r2SCAN meta-GGA predicts that tetragonal Ru2ScLiO6 [I-42m, no. 121] has a volume of 10.9 Å³ per atom.

rigid-ion Morse (force field) gives trigonal Zr3Sr2BaO9 [P-3m1, no. 164] a G_Hill of 101.5 GPa, a Hill-averaged Young's modulus of 256.4 GPa, a C11 of 309.4 GPa, a C12 of 103.7 GPa, a C13 of 130.6 GPa and a C33 of 280.9 GPa.